Calculated properties

PBEsol + Kubo-Greenwood predicts that chemical (antisite) disorder in cubic NiSi$_{2}$ (Fm$\bar{3}$m, no. 225) (chemical long-range order 0.74 on a scale from 0 for random to 1 for ordered, stationary atoms, mean over directions) (remark: not checked against measurements) has a ρ$_{res}$ of 97.4 μΩ cm.
PBEsol + Kubo-Greenwood predicts that antisite disorder in IrAl (Pm-3m) (long-range order parameter 0.51, where 1 is ordered and 0 random, atoms at rest, averaged over directions) (remark: not checked against measurements; spin-orbit coupling, which is left out, would probably raise it; the lattice partly rebuilt itself on relaxing; a cell changed shape, which a film might not allow; not fully relaxed) has a ρ$_{res}$ of 211 μΩ cm.
r2SCAN + Kubo-Greenwood on PBEsol geometries gives chemical (antisite) disorder in trigonal Ni$_{2}$Al$_{3}$ (P$\bar{3}$m1, no. 164) (chemical long-range order 0.75 on a scale from 0 for random to 1 for ordered, stationary atoms, mean over directions) (remark: not checked against measurements) a ρ$_{res}$ of 72.5 μΩ cm.
LDA + Kubo-Greenwood on PBEsol geometries gives chemical (antisite) disorder in trigonal Pt$_{2}$Al$_{3}$ (P$\bar{3}$m1, no. 164) (chemical long-range order 0.75 on a scale from 0 for random to 1 for ordered, stationary atoms, mean over directions) (remark: not checked against measurements; spin-orbit coupling, which is left out, would probably raise it) a ρ$_{res}$ of 110 μΩ cm.
LDA + Kubo-Greenwood on PBEsol geometries gives randomly placed Ta vacancies in TaN (P-6m2) (2.9 per 100 lattice sites, or 6% of the Ta sites, atoms at rest, averaged over directions) (remark: not checked against measurements; unreliable and perhaps mostly an artifact, as the method gives even the perfect crystal a sizable resistivity; the host has few or slow carriers, so it may be off severalfold) a ρ$_{res}$ of 581 μΩ cm and a ρ$_{res}$/c (c = defect concentration) of 200 μΩ cm per % of sites.
LDA + Kubo-Greenwood on PBEsol geometries predicts that C atoms randomly occupying interstitial sites in cubic RhAl (Pm$\bar{3}$m, no. 221) (6.1 defects per 100 lattice sites, static lattice, directionally averaged) (remark: not checked against measurements; a cell changed shape, which a film might not allow) has a ρ$_{res}$ of 84.6 μΩ cm and a ρ$_{res}$/c (c = defect concentration) of 14 μΩ cm per % of sites.
PBEsol + Kubo-Greenwood gives random substitution of aluminum by molybdenum in cubic RuAl (Pm$\bar{3}$m, no. 221) (12% of Al sites, equivalent to 6.1 per 100 total lattice sites, no thermal vibrations, isotropic average) (remark: not checked against measurements) a ρ$_{res}$ of 36.1 μΩ cm and a ρ$_{res}$/c (c = defect concentration) of 5.9 μΩ cm per % of sites.
LDA + Kubo-Greenwood on PBEsol geometries predicts that random substitution of carbon by oxygen in hexagonal WC (P$\bar{6}$m2, no. 187) (12% of C sites, equivalent to 5.9 per 100 total lattice sites, no thermal vibrations, isotropic average) (remark: not checked against measurements; over 15% unsure, as the sampled cells differ) has a ρ$_{res}$ of 16.8 μΩ cm and a ρ$_{res}$/c (c = defect concentration) of 2.9 μΩ cm per % of sites.
PBEsol + Kubo-Greenwood gives randomly placed Si atoms on Pd sites in PdSi (Pnma) (6.2 per 100 lattice sites, or 12% of the Pd sites, atoms at rest, averaged over directions) (remark: not checked against measurements; a cell changed shape, which a film might not allow) a ρ$_{res}$ of 106 μΩ cm and a ρ$_{res}$/c (c = defect concentration) of 17 μΩ cm per % of sites.
PBEsol + Kubo-Greenwood predicts that O atoms randomly occupying interstitial sites in cubic CoAl (Pm$\bar{3}$m, no. 221) (2.8 defects per 100 lattice sites, static lattice, directionally averaged) (remark: not checked against measurements; the interstitials may not be on their most stable site; another site could change it twofold or more) has a ρ$_{res}$ of 98.5 μΩ cm and a ρ$_{res}$/c (c = defect concentration) of 35 μΩ cm per % of sites.
PBEsol + Kubo-Greenwood predicts that random substitution of silicon by carbon in orthorhombic NiSi (Pnma, no. 62) (6% of Si sites, equivalent to 3.1 per 100 total lattice sites, no thermal vibrations, isotropic average) (remark: not checked against measurements) has a ρ$_{res}$ of 25.3 μΩ cm and a ρ$_{res}$/c (c = defect concentration) of 8.1 μΩ cm per % of sites.
r2SCAN + Kubo-Greenwood on PBEsol geometries gives random substitution of ruthenium by silicon in hexagonal Ru (P6$_{3}$/mmc, no. 194) (12.0 defects per 100 lattice sites, static lattice, directionally averaged) (remark: not checked against measurements) a ρ$_{res}$ of 74.1 μΩ cm and a ρ$_{res}$/c (c = defect concentration) of 6.2 μΩ cm per % of sites.